monoclinic zirconium oxide, fluorine at the oxygen position adjacent to carbon at the oxygen position, charge 0, spin 1/2, on the O site with 4 Zr at a mean 2.21 Å and the O site with 3 Zr at a mean 2.09 Å, about C1 symmetry, nucleus: Zr with 5 O at 2.09 to 2.17 Å, 1 F at 2.22 Å and 1 C at 2.24 Å, 2.24 Å from the atom with the most spin by PBEsol on HSE06 geometries (remark: this charge is never the stable one; the isotropic part is numerically unsure by about 3 MHz; the isotropic part lacks core polarization) → isotropic ⁹¹Zr hyperfine coupling a -36.9 MHz